Q: What does r2SCAN+SOC give for Ag5Mg4Zr(110) (space group P4/mmm, tetragonal) (9.0 Å thick) (remark: doubtful)?
A: The N(E) within ~0.2 eV of EF is 0.571 states/eV per atom.

Task: estimate the DFT-PBEsol result for Ta3MoGa2C2 (space group P3m1).
Answer: cell volume per atom 13.8 A^3/atom

Q: What does DFT-r2SCAN give for CaMg3(10-10) (space group P6_3/mmc, hexagonal) (11.7 Å thick)?
A: The surface energy σ is 0.63 J/m².

Q: What does DFT-r2SCAN give for a neutral Ni vacancy in Mg2Ni3In (space group P63/mmc) (36-atom cell)?
A: The average outward displacement of the defect's nearest neighbors is 0.026 Å and the displacement d_max of the most displaced host atom is 0.240 Å.

Q: What does DFT-r2SCAN give for the point defect Ge_{Sb} in Ca3InNSb2 (space group Immm, orthorhombic) (substituted fraction x = 1/10)?
A: The substitution energy E_sub is 1.62 eV.

Task: estimate the MACE-MPA-0 (machine-learned potential) result for the point defect Mn_{Cr} in CCrMoSi2Y2 (space group Cm, monoclinic) (substituted fraction x = 1/4).
Answer: substitution energy E_sub -0.20 eV

Q: What does DFT-r2SCAN give for GeLaNi2Sb(110) (space group P4/nmm, tetragonal) (8.6 Å thick)?
A: The surface energy σ is 1.18 J/m².

Q: What does DFT-r2SCAN give for Ba2In(100) (space group Pnma, orthorhombic) (7.8 Å thick)?
A: The N(E) within ~0.2 eV of EF is 1.339 states/eV per atom.

Task: estimate the DFT (LDA) result for BeNaP(11-20) (space group P-6m2, hexagonal) (9.1 Å thick) (remark: doubtful: it includes the strain energy of another functional's geometry).
Answer: surface energy σ 1.08 J/m²

Task: estimate the DFT-PBEsol result for PtSnY (space group P-62m, hexagonal) (remark: without LO-TO splitting).
Answer: highest phonon wavenumber at q = 0 (without LO–TO splitting) 190 1/cm

Task: estimate the rev-vdW-DF2 result for the point defect V_{In}^{×} (site 1 of 2) in CaGaIn6 (space group P4/mmm, tetragonal) (supercell of 32 atoms).
Answer: N(E) within ~0.4 eV of EF 0.481 states/eV per atom

Q: What does DFT (LDA) give for a neutral Fe-on-Al antisite (site 2 of 2) in LaFeAl2O6 (space group R3) (40-atom cell) (remark: not the ground state)?
A: The total spin moment per cell is 25 μ_B and the largest local magnetic moment (spin contribution) is 4.105 μ_B.

Q: What does r2SCAN+D3(BJ) give for the point defect S_{Cl} in Cl2H4O2Sr (space group C2/c, monoclinic) (substituted fraction x = 1/8)?
A: The total spin moment per cell is 1 μ_B and the largest local magnetic moment (spin contribution) is 0.518 μ_B.

Q: What does DFT (LDA) give for the point defect O_{i}^{×} in InO4Ta (space group Pnc2, orthorhombic) (24-atom cell, chemical potentials of the pure elements) (remark: doubtful: it includes the strain energy of another functional's geometry)?
A: The E_f is 1.24 eV.

Task: estimate the DFT-HSE06 result for CdO14Pb3Ta4 (space group R-3m, rhombohedral).
Answer: calculated band gap 3.05 eV

Q: What does BEEF-vdW give for CrCs4Te4(110) (space group I-42m, tetragonal) (15.9 Å thick)?
A: The total magnetic moment per atom is 0.22 Bohr magnetons per atom.